With HSE06 with spin-orbit coupling, we obtain for chalcopyrite CuAlTe2 an overall single-axis fraction of the VBM spin texture (HSE06) of 50 %, a CBM spin splitting (HSE06) of 0.000 meV, a linear spin-splitting coefficient at the conduction band minimum (HSE06) of 0.03 eV Å, a relative weight of the Rashba component in the HSE06 conduction-band-edge spin texture of 0.00 %, a valence-band-edge valley splitting calculated with HSE06 of 0.000 meV and an E_g^dir − E_g (HSE06+SOC) of 0.00 eV.